{"formula": "strontium yttrium oxide (SrY2O4)", "sg": "Fd-3m, cubic", "xc": "DFT-PBEsol", "electron effective mass [m_e]": 0.44}
{"formula": "Pb2Zn2STe2Se", "sg": "Pm, monoclinic", "xc": "DFT-PBEsol", "electron effective mass [m_e]": 0.22}